Computed values

Task: estimate the GW (G₀W₀@PBE) result for MgCdZn2O4 in Amm2.
Answer: calculated E_g (direct) 1.672 eV

Q: What does PBE0@PBE give for rutile SnO2 in P42/mnm?
A: The calculated E_g (direct) is 3.051 eV.
As measured, it has a band gap of 3.5 eV (approximate).

Task: estimate the PBE0@PBE result for BaSO4 in F-43m.
Answer: calculated E_g (direct) 7.033 eV

Q: What does PBEsol give for Ga₂AlBN₄ in P3m1, No. 156 (4 GPa)?
A: The calculated E_g (direct) is 3.123 eV.